DFT (PBE) run on ordered CuIn₀.₅Al₁.₅ (Fmm2), (110)-oriented surface, d_slab = 8.6 Å (remark: doubtful) finished: DOS near EF (about ±0.2 eV) = 0.353 states/eV per atom